Computed values

β-Si3N4(0001) with surface group densities of 6.0 nm⁻² (OH) and 6.0 nm⁻² (NH), reaction Ru(chd)(CO)3 → Ru(chd)(CO)2* + CO (Ru(chd)(CO)3 = tricarbonyl(1,3-cyclohexadiene)ruthenium), A = 1.50 nm² per cell | optB88-vdW//r2SCAN+rVV10 (remark: not checked against measurements; the slab has a lower form) | reaction energy before product desorption, relative to the separated reactants: 0.57 eV | ΔEr for non-interacting reactants going to non-interacting products: 0.76 eV | gaseous product desorption energy: 0.19 eV
amorphous Al2O3 bearing 7.2 fluorine atoms per square nanometer, surface O atom (bonded to 2 Al, and to B of the adsorbate; 2.0 Å below the adsorbate-free surface's top heavy atom) beside intact adsorbed BF3, surface concentration Γ = 0.90 nm⁻² | r2SCAN ΔSCF on r2SCAN+rVV10 geometries (remark: its lab check passed, but had no case like this; one small patch, and a learned potential made the glass; the surface is metastable, as it has a lower form; a bond of the surface opens) | O 1s XPS peak position on a binding-energy scale zeroed at the adsorbate-free surface's vacuum level and calibrated with one measured line: 538.52 eV | O 1s BE shift from the substrate signal: 0.80 eV | initial-state term of ΔEB(O 1s) relative to the substrate line: 0.21 eV | final-state contribution to the O 1s core-level shift relative to the substrate peak: 0.59 eV
amorphous SiO2 with 4.1 Si-CH3 groups/nm², C atom (in C6H10; bonded to 3 H and C; one of 2 alike) of reacted 3-hexyne (turned into C7H13 (with CH3 from the slab, on Si)), surface concentration Γ = 0.69 nm⁻² | HSE06 ΔSCF on r2SCAN+rVV10 geometries (remark: its lab check passed, but had no case like this; one small patch, and a learned potential made the glass; other products may be lower) | C 1s XPS peak position on a binding-energy scale zeroed at the adsorbate-free surface's vacuum level and calibrated with one measured line: 289.35 eV
one H sitting in an O vacancy of amorphous In-Ga oxide having In:Ga = 1:1, site-averaged | r2SCAN meta-GGA (remark: a learned potential made the glass; not checked against measurements; the RPA puts such levels lower in energy; some of its traps are shallow in r2SCAN, and may ionise in a larger cell) | (-1/+1) thermodynamic transition level below the conduction band edge: -0.91 eV | +1/-1 defect level depth below the conduction band edge (positive = below EC), after any hop to a lower-energy site in each charge state: -1.02 eV
a-In–Ga–Zn–O with cation ratio In:Ga:Zn = 2:1:1, Ga atom (bonded to 4 O at 1.80 to 1.91 Å) (the lower in coupling of 2 such), defect-free, melt-quenched sample 1 | r2SCAN meta-GGA (remark: such values missed their lab check; a learned potential made the glass) | ⁷¹Ga quadrupolar coupling constant C_Q: 16.2 MHz | η (EFG): 0.57
bare W(110) versus amorphous SiO2 with 4.1 OH per nm², initial uptake of AlCl3 after the inhibitor aniline (100 Pa; a layer with a one-molecule gap in each cell wherever it stays), precursor at 10 Pa | transition-state theory on rev-vdW-DF2//r2SCAN+rVV10 (no better than guessing on published processes) (remark: this method missed its lab check on sticking probabilities; first steps on ideal surfaces, not a film's selectivity; one patch of a glass that a learned potential made; the reference surface relaxed to a lower form; the slab has a lower form; this approach missed its lab check on selectivity; uptake on SiO2 may be too high; uptake on W(110) may be too high) | log10 of the uptake rate ratio of W(110) to SiO2 at 150 °C: 0.0 | log10 of the uptake rate ratio of W(110) to SiO2 at 250 °C: 0.0 | log10 of the uptake rate ratio of W(110) to SiO2 at 350 °C: 0.0
L12 Pt3Zn [Pm-3m] | RPBE//rev-vdW-DF2 (remark: not checked against measurements) | formation energy: -0.3 eV atom⁻¹
octafluorocyclobutane adsorbed on Si0.5Ge0.5(100), with OH on each dimer's Si and H on its Ge, on alternate sides of the row, non-dissociative adsorption, θ = 0.82 nm⁻² | r2SCAN+rVV10 (remark: one random arrangement of the alloy) | adsorption-induced deformation energy of the surface: 0.04 eV | adsorbate distortion energy: 0.01 eV | interaction energy between the deformed adsorbate and the deformed surface: -0.50 eV | change in nonlocal dispersion energy on adsorption: -0.31 eV
bare ruthenium(0001), reaction Ru(PhEt)(Et-chd) → Ru(PhEt)* + Et-chd* (Ru(PhEt)(Et-chd) = (1-ethyl-1,4-cyclohexadiene)(ethylbenzene)ruthenium) at a full inhibitor layer of butanethiol (bound by BuSH → C4H9S* + ½ H2; 5.7 per nm²), at a gas pressure of 10 Pa, in a 1.57 nm² simulation cell | transition-state theory on rev-vdW-DF2//r2SCAN+rVV10 (remark: not checked against measurements; a surface atom is drawn up, over an unknown barrier; from a constrained structure, not a true saddle; its electronic state is in doubt; the final products' energy is unknown; with estimated vibrations) | base-10 logarithm of the per-site net rate in s⁻¹ at 150 °C, assuming no competing reactions: -87.8 | base-10 logarithm of the per-site net rate in s⁻¹ at 250 °C, assuming no competing reactions: -71.1 | base-10 logarithm of the per-site net rate in s⁻¹ at 350 °C, assuming no competing reactions: -59.7
surface decomposition of CH3NH* to CH2NH* + H* on the Al termination of Al3Ti(110) | rev-vdW-DF2 | length of the breaking C-H bond in the transition state: 1.61 Å | rigid-slab imaginary frequency at the first-order saddle point, given as a positive number: 987 1/cm | net Bader charge of the adsorbate at the transition state: -1.80 e | ZPE correction to the forward barrier: -0.19 eV
zb-GaN:Ca,Ta with Ca on 16.7% and Ta on 8.33% of cation sites, fully relaxed, single Ga36Ca8Ta4N48 SQS | r2SCAN+rVV10 | effective CN of N: 3.6 | mean interatomic distance from N to its bonded neighbors: 1.971 Å
a-In–Ga–Zn–O with cation ratio In:Ga:Zn = 1:4:1, O atom (neighbours Ga at 1.87 Å (which has 3 O), Zn at 2.14 Å (5 O), In at 2.21 Å (5 O), In at 2.32 Å (5 O); 2.86 Å from the defect) at an O vacancy (charge +1; the missing O was bonded to 2 Ga and 1 Zn; nearest metals Ga at 1.8 Å, Ga at 1.9 Å, Zn at 2.2 Å, Zn at 3.6 Å and Zn at 3.7 Å) | LAK on r2SCAN geometries (remark: not checked against measurements; a learned potential made the glass; this form is never the stable one in HSE06) | ¹⁷O a_iso: -39.0 MHz | smallest-magnitude principal value of the ¹⁷O hyperfine tensor: -28.2 MHz | ¹⁷O hyperfine tensor eigenvalue of second-largest magnitude: -28.5 MHz | largest-magnitude principal component of the oxygen-17 hyperfine interaction: -60.3 MHz
single gas-phase pair of neutral Ru and Bi atoms, head-on approach along the lowest potential curve found, at the stated c.m. energy | scalar-relativistic r2SCAN (remark: not checked against measurements) | distance of closest approach at 300 eV: 1.009 Å | distance of closest approach at 1000 eV: 0.755 Å | distance of closest approach at 3000 eV: 0.553 Å
C1 Si1 [P63mc], Si-site B impurity at the basal 30° Shockley partial dislocation with C core, 4H polytype, Burgers vector 1/3⟨1-100⟩, line along ⟨11-20⟩, glide plane (0001), core structure: glide set, with its core atoms paired along the line, one defect per 12.3 Å of line | r2SCAN meta-GGA (remark: this method missed its lab check in Si) | defect–dislocation binding energy at EF = EV + 0.44 eV, positive for attraction: 0.30 eV | defect–dislocation binding energy at EF = EV + 1.85 eV, positive for attraction: 0.28 eV
(111) face of TiN with NH filling all positions of the missing next nitrogen layer, surface N atom (bonded to H and 3 Ti, and to Hf of the adsorbate; 0.1 Å above the adsorbate-free surface's top heavy atom; one of 2 alike) beside the adsorbed product of the step N-H* + Hf(NMe2)4 → N-Hf(NMe2)3* + HNMe2, surface concentration Γ = 1.08 nm⁻² | r2SCAN on r2SCAN+rVV10 geometries (remark: an idealized termination; the product may have lower forms) | Bader atomic charge q(N) in the electronic ground state: -1.57 e | final-state Bader charge of N, including the core-hole charge: -1.38 e | range of initial-state N 1s core-level shifts among like atoms (max − min): 0.06 eV
bare Mo(110), ordered monolayer of the carboxylic acid C19H38O2 (R-COOH → RCOO* + ½ H2, R = octadecyl), 4.77 molecules per nm², 1 per cell | rev-vdW-DF2 (remark: a carboxylate has bent over, and binds through its carbon too) | number of gauche defects in the tails: 0 per cell | ⟨N_bonds⟩ (molecule–surface): 6 per molecule | mean molecule–substrate oxygen–molybdenum bond distance: 2.19 Å | mean molecule–substrate carbon–molybdenum bond distance: 2.45 Å